Calculated properties

According to r2SCAN, LiYMgSb2 (P3m1) has a static ε_r of 19.7.
According to r²SCAN+rVV10, ScHfI6 (P-31m) has an E_f of -1.21 eV atom⁻¹.
At the HSE06 level, Li3InN2 (Ia-3) shows a cell volume per atom of 10.6 Å3/atom.
According to r2SCAN, Zr2Te4O11Cl2 (P-1) has a high-frequency dielectric constant ε_∞ (r2SCAN) of 4.38.
According to r2SCAN, AuTh2N2 (I4/mmm) has a smallest principal plasma frequency of 0.98 eV, a largest principal value of the plasma frequency tensor of 4.06 eV, an rms Fermi velocity of 5.45 10⁵ m/s, a ρ × λ of 24.1 10⁻¹⁶ Ω m², a ρλ along the best axis of 16.5 10⁻¹⁶ Ω m² and a highest ρλ among the transport axes of 282.9 10⁻¹⁶ Ω m².
At the r²SCAN+rVV10 level, NaAg3Sc4S8 (P-3m1) shows a net spin moment of 0.00 μB/atom.
At the r²SCAN+rVV10 level, TlC2N3 (Cmcm) (remark: without LO-TO splitting) shows a highest phonon wavenumber at q = 0 (without LO–TO splitting) of 2311 cm⁻¹.
At the BEEF-vdW level, AgBa2PF2 (P63/mmc) shows an E_f of -2.38 eV atom⁻¹.
According to PBEsol, Ti2OsRh (Fm-3m) has an ω_ln of 15.9 meV, a λ_L (clean limit) of 53 nm, a ξ_0 (clean limit) of 87 nm, a relative width of the superconducting gap distribution on the Fermi surface of 51 % and a λ × mean-squared phonon energy of 226 meV².
At the r2SCAN level, SrAlTcO6 (P312) (remark: without LO-TO splitting) shows a highest phonon wavenumber at q = 0 (without LO–TO splitting) of 791 cm⁻¹.
At the r2SCAN level, Rb4Au7Tl2 (R-3m) shows a theoretical density of 8.60 g/cm³, a decomposition energy ΔE_d (compound minus competing phases) of 35 meV/atom, an E_coh of 2.67 eV atom⁻¹ and a density of states at the Fermi energy of 0.15 per eV per atom.
At the PBEsol level, cubic rhenium(VI) oxide (Pm-3m) shows an electrical resistivity due to phonon scattering at 300 K along the least resistive direction of 5.23 μΩ·cm, a ρ_max/ρ_min over crystal directions of 1.00 and a resistivity of a square wire of width 8 nm at 300 K of 11.7 μΩ·cm.